{"formula": "BiAlO3", "sg": "R3m", "xc": "LDA+U+SOC", "calculated energy gap [eV]": 2.4}
{"formula": "Ga2O3", "sg": "C2/m", "xc": "r²SCAN", "electron band mass [m_0]": 0.27, "experiment": "Ga2O3 (β, C2/m): electron mass 0.28 m_e (single crystal, approximate)"}